First-principles data

optB88-vdW//r2SCAN+rVV10 predicts that the reaction N-H* + Ru(EtCp)2 → N-Ru(EtCp)* + EtCpH (Ru(EtCp)2 = bis(ethylcyclopentadienyl)ruthenium) on amorphous Si3N4 with 4.3 NH2 and 4.3 NH per nm² (1.16 nm² cell) (remark: r2SCAN+rVV10 missed its lab check on barriers; a higher saddle may lie on the way; a lower path may exist; its edge-sharing tetrahedra may be unusually reactive; one patch of a glass that a learned potential made; the slab has a lower form) has a saddle-point energy relative to the isolated reactants of 1.29 eV.

rev-vdW-DF2//r2SCAN+rVV10 gives the reaction HfCp(NMe2)3 → Hf(C5H5)(NMe2)2* + NMe2* (HfCp(NMe2)3 = (cyclopentadienyl)tris(dimethylamido)hafnium) at a full inhibitor layer of butyl(dimethylamino)dimethylsilane (bound by SiMe2(nBu)(NMe2) → SiC8H20N* + ½ H2; 2.0 per nm²) on bare W(110) (1.48 nm² cell) (remark: not checked against measurements; from a constrained structure, not a true saddle) a saddle-point energy relative to the isolated reactants of 3.69 eV, an energy barrier with respect to the adsorbed state of 4.52 eV and a ΔETS = ETS(with inhibitor) − ETS(without inhibitor), best site on each surface of 6.07 eV.

HSE06-D3(BJ)//r2SCAN+rVV10 predicts that the reaction O-H* + RuO4 → O-RuO3(OH)* on a-Al2O3 (7.2 OH/nm²) (surface cell area 1.11 nm²) (remark: r2SCAN+rVV10 missed its lab check on barriers; one patch of a glass that a learned potential made; other bonds change too; the slab has a lower form) has a saddle-point energy relative to the isolated reactants of 0.55 eV.

r2SCAN+rVV10 predicts that the reaction [C6H15O3Si]* + Hf(NMe2)4 → NMe2* + [C6H15O3Si]Hf(NMe2)3* (Hf(NMe2)4 = tetrakis(dimethylamido)hafnium) at a full inhibitor layer of trimethoxy(propyl)silane (bound by Si(nPr)(OMe)3 → SiC6H15O3* + ½ H2; 1.9 per nm²) on clean (0001) facet of Ru (surface cell area 1.57 nm²) (remark: not checked against measurements; an unconfirmed saddle) has a saddle-point energy relative to the isolated reactants of 1.06 eV and an energy barrier with respect to the adsorbed state of 1.84 eV.

HSE06-D3(BJ)//r2SCAN+rVV10 gives the reaction O-H* + HfCp(OMe)3 → O-Hf(C5H5)(OMe)2* + MeOH (HfCp(OMe)3 = (cyclopentadienyl)trimethoxohafnium) at a full inhibitor layer of bis(dimethylamino)dimethylsilane (bound by SiMe2(NMe2)2 + H* → SiC4H12N* + C2H7N; 2.1 per nm²), less one molecule per cell, on a-SiO2 (4.1 OH/nm²) (surface cell area 1.45 nm²) (remark: not checked against measurements; one patch of a glass that a learned potential made; the reference layer relaxed to a lower form; the slab has a lower form) a saddle-point energy relative to the isolated reactants of -0.61 eV, an energy barrier with respect to the adsorbed state of 0.34 eV, a ΔETS = ETS(with inhibitor) − ETS(without inhibitor), best site on each surface of 0.55 eV, a reaction energy with the products still adsorbed, referenced to the separated reactants of -0.91 eV and an overall reaction energy, separated reactants to separated products of -0.68 eV.

ωB97M-V//r2SCAN+rVV10 gives the reaction O-H* + HfCp2Me2 → O-Hf(C5H5)Me2* + CpH (HfCp2Me2 = bis(cyclopentadienyl)dimethylhafnium) at a full inhibitor layer of trimethoxy(propyl)silane (bound by Si(nPr)(OMe)3 + H* → SiC5H13O2* + CH4O; 2.5 per nm²), less one molecule per cell, on a-HfO2 (6.7 OH/nm²) (surface cell area 1.19 nm²) (remark: not checked against measurements; from a constrained structure, not a true saddle; one patch of a glass that a learned potential made) a saddle-point energy relative to the isolated reactants of 1.94 eV, an energy barrier with respect to the adsorbed state of 3.13 eV and a ΔETS = ETS(with inhibitor) − ETS(without inhibitor), best site on each surface of 1.89 eV.

optB88-vdW//r2SCAN+rVV10 gives the reaction Mo(PhEt)2 → Mo(PhEt)* + PhEt* (Mo(PhEt)2 = bis(ethylbenzene)molybdenum) at a full inhibitor layer of acetylacetone (enol) (bound by Hacac → C5H7O2* + ½ H2; 3.3 per nm²), less one molecule per cell, on clean (110) facet of Mo (surface cell area 1.54 nm²) (remark: not checked against measurements; from a constrained structure, not a true saddle; the top may be a constrained point on the way into the layer) a saddle-point energy relative to the isolated reactants of 2.08 eV and a ΔETS = ETS(with inhibitor) − ETS(without inhibitor), best site on each surface of 5.01 eV.